Simulation summary

PET-OMat-S (machine-learned potential) gives orthorhombic Ag3CuPd2Sn2 (Amm2) a formation energy of -0.16 eV/atom.

PBEsol predicts that orthorhombic Ti2GeO6 (C222) has a formation energy of -2.57 eV/atom.

PBEsol gives orthorhombic KLaHf2O6 (Amm2) a formation energy of -3.40 eV/atom.

PBE gives rhombohedral InAl3Sb4 (R3m) a formation energy of -0.14 eV/atom.

PBEsol predicts that trigonal silicon carbide (P3m1) has a formation energy of 0.45 eV/atom. In the lab, SiC (β, cubic, F-43m) shows a formation enthalpy of -65.3 kJ/mol, or -0.338 eV/atom (298 K).

LDA gives ZrSiSe (P4/nmm) (remark: doubtful: it includes the strain energy of another functional's geometry) a formation energy of -1.18 eV/atom.

optB88-vdW predicts that tetragonal SrZn2Ge2 (I4/mmm) has a formation energy of -0.37 eV/atom.

r2SCAN predicts that monoclinic RbSb2 (C2/m) has a formation energy of -0.42 eV/atom.

r2SCAN+rVV10 gives monoclinic SnPb3Se2Te2 (Pm) (remark: doubtful: it includes the strain energy of another functional's geometry) a formation energy of -0.51 eV/atom.

r2SCAN predicts that tetragonal Ba2TiSnO6 (P4/mmm) has a formation energy of -2.98 eV/atom.

PBE gives tetragonal Fe2CoNi (P4/mmm) (remark: doubtful: it includes the strain energy of another functional's geometry) a formation energy of 0.05 eV/atom.

PBEsol predicts that Hf3TiO8 (Cmmm) has a formation energy of -3.42 eV/atom.

RPBE gives monoclinic SnSiO4 (Cc) (remark: doubtful: it includes the strain energy of another functional's geometry) a formation energy of -1.89 eV/atom.

r2SCAN+SOC gives orthorhombic W3Nb3PtAg (Pmmm) a formation energy of 0.12 eV/atom.

PBEsol gives tetragonal InAl2F9 (P4/mmm) a formation energy of -3.13 eV/atom.

PBE predicts that orthorhombic Hf3Zn (Pmm2) has a formation energy of 0.03 eV/atom.